{"compound": "In6TeSe2S3", "space_group": "P3m1", "method": "MACE-MPA-0+D3(BJ) (machine-learned potential)", "frequency of the lowest Γ-point optical mode (negative values denote imaginary frequencies) [1/cm]": 12.42}
{"compound": "tetragonal CsO2", "system": "+2.4% (001) biaxial strain", "method": "optB88-vdW", "frequency of the lowest Γ-point optical mode (negative values denote imaginary frequencies) [1/cm]": 119.5}
{"compound": "AlAgSiS4", "space_group": "C2, no. 5", "method": "PET-OMAD-S (machine-learned potential)", "frequency of the lowest Γ-point optical mode (negative values denote imaginary frequencies) [1/cm]": 40.36}
{"compound": "Ta3Ni4", "space_group": "I4/mmm", "method": "PET-OMat-S (machine-learned potential)", "frequency of the lowest Γ-point optical mode (negative values denote imaginary frequencies) [1/cm]": 76.22}
{"compound": "InScLa2O6", "space_group": "C2/m, no. 12", "method": "SevenNet-l3i5 (machine-learned potential)", "frequency of the lowest Γ-point optical mode (negative values denote imaginary frequencies) [1/cm]": 46.99}
{"compound": "Ni2CoRuSi8", "space_group": "R-3m, no. 166", "method": "MACE-MPA-0 (machine-learned potential)", "frequency of the lowest Γ-point optical mode (negative values denote imaginary frequencies) [1/cm]": 65.58}
{"compound": "ordered AgInS1.5Te0.25Se0.25", "space_group": "P1, no. 1", "method": "PET-MAD-S 1.6 (machine-learned potential)", "frequency of the lowest Γ-point optical mode (negative values denote imaginary frequencies) [1/cm]": 15.23}
{"compound": "Ni3Pt4Pd2Fe3", "space_group": "P2/m, no. 10", "method": "EAM (force field)", "frequency of the lowest Γ-point optical mode (negative values denote imaginary frequencies) [1/cm]": 51.23}
{"compound": "HfSiC2", "space_group": "P6_3mc, no. 186", "method": "PET-OMat-S (machine-learned potential)", "frequency of the lowest Γ-point optical mode (negative values denote imaginary frequencies) [1/cm]": 41.69}
{"compound": "MnAu2F6", "space_group": "C2/m, no. 12", "method": "PET-OMat-S (machine-learned potential)", "frequency of the lowest Γ-point optical mode (negative values denote imaginary frequencies) [1/cm]": -31.39}
{"compound": "CoAgSb6", "space_group": "R-3", "method": "HSE06", "frequency of the lowest Γ-point optical mode (negative values denote imaginary frequencies) [1/cm]": 37.24}
{"compound": "Ga2NiCo2PtFe2", "space_group": "P-4m2, no. 115", "method": "SevenNet-l3i5 (machine-learned potential)", "frequency of the lowest Γ-point optical mode (negative values denote imaginary frequencies) [1/cm]": 77.77}
{"compound": "GaSc2YN4", "space_group": "Pmmm, no. 47", "method": "r2SCAN", "frequency of the lowest Γ-point optical mode (negative values denote imaginary frequencies) [1/cm]": -130.8}
{"compound": "MgCd2Hg2Se5", "space_group": "R3m", "method": "PET-OMat-S+D3(BJ) (machine-learned potential)", "frequency of the lowest Γ-point optical mode (negative values denote imaginary frequencies) [1/cm]": 17.05}
{"compound": "AsSeI", "space_group": "C2/m, no. 12", "method": "rVV10", "frequency of the lowest Γ-point optical mode (negative values denote imaginary frequencies) [1/cm]": 49.02}
{"compound": "SrPdSb2O6", "space_group": "R3", "method": "vdW-DF2", "frequency of the lowest Γ-point optical mode (negative values denote imaginary frequencies) [1/cm]": 86.65}
{"compound": "Cu2InLuTe4", "space_group": "P2/m, no. 10", "method": "PET-OMat-S (machine-learned potential)", "frequency of the lowest Γ-point optical mode (negative values denote imaginary frequencies) [1/cm]": 33.77}
{"compound": "TaLaSr2O6", "space_group": "R-3, no. 148", "method": "PBEsol", "frequency of the lowest Γ-point optical mode (negative values denote imaginary frequencies) [1/cm]": 76.97, "one-third of the trace of the high-frequency dielectric tensor": 4.491, "mean long-wavelength refractive index": 2.119, "refractive index difference ne − no": -0.024}
{"compound": "CdAl7Ir2Ca2", "space_group": "P2/m, no. 10", "method": "PBEsol", "frequency of the lowest Γ-point optical mode (negative values denote imaginary frequencies) [1/cm]": 59.21}
{"compound": "C10H6N4O4", "space_group": "Fmmm", "system": "at 0.5 GPa", "method": "rVV10", "frequency of the lowest Γ-point optical mode (negative values denote imaginary frequencies) [1/cm]": 84.36}
{"compound": "PbAlAgS4", "space_group": "C2, no. 5", "method": "PET-OMAD-S (machine-learned potential)", "frequency of the lowest Γ-point optical mode (negative values denote imaginary frequencies) [1/cm]": 27.21}
{"compound": "Cu2CeP2", "space_group": "I4/mmm, no. 139", "method": "PET-OMat-S (machine-learned potential)", "frequency of the lowest Γ-point optical mode (negative values denote imaginary frequencies) [1/cm]": 109.9}
{"compound": "Au6NiCoMn", "space_group": "Cm, no. 8", "method": "SevenNet-0 (machine-learned potential)", "frequency of the lowest Γ-point optical mode (negative values denote imaginary frequencies) [1/cm]": 38.57}
{"compound": "Zr5Ge", "space_group": "P-62m, no. 189", "method": "MACE-MPA-0 (machine-learned potential)", "frequency of the lowest Γ-point optical mode (negative values denote imaginary frequencies) [1/cm]": 67.27}
{"compound": "C2H14F4O5SeZr", "space_group": "P-1", "method": "rVV10", "frequency of the lowest Γ-point optical mode (negative values denote imaginary frequencies) [1/cm]": 44.64}
{"compound": "RuCs2F6", "space_group": "P-3m1, no. 164", "method": "r2SCAN", "remark": "doubtful: the run may have ended in a false, metastable or unconverged electronic or spin state", "frequency of the lowest Γ-point optical mode (negative values denote imaginary frequencies) [1/cm]": -972.3}
{"compound": "SnInLaCa", "space_group": "Amm2, no. 38", "method": "HSE06", "frequency of the lowest Γ-point optical mode (negative values denote imaginary frequencies) [1/cm]": 64.59}
{"compound": "Sr4GeS5", "space_group": "I4/m", "method": "PET-MAD-S 1.6 (machine-learned potential)", "frequency of the lowest Γ-point optical mode (negative values denote imaginary frequencies) [1/cm]": -176.6}
{"compound": "HgIn4Se3", "space_group": "P2/c, no. 13", "method": "PET-MAD-S 1.6 (machine-learned potential)", "frequency of the lowest Γ-point optical mode (negative values denote imaginary frequencies) [1/cm]": 35.69}
{"compound": "CHN", "space_group": "I4mm, no. 107", "system": "at 4 GPa", "method": "PET-OMAD-S+D3(BJ) (machine-learned potential)", "frequency of the lowest Γ-point optical mode (negative values denote imaginary frequencies) [1/cm]": 287.3}
{"compound": "L10 FePt", "space_group": "P4/mmm", "method": "MACE-MPA-0 (machine-learned potential)", "frequency of the lowest Γ-point optical mode (negative values denote imaginary frequencies) [1/cm]": 146.1}
{"compound": "TaScCa2O6", "space_group": "Fm-3m, no. 225", "method": "SevenNet-0 (machine-learned potential)", "frequency of the lowest Γ-point optical mode (negative values denote imaginary frequencies) [1/cm]": -230.6}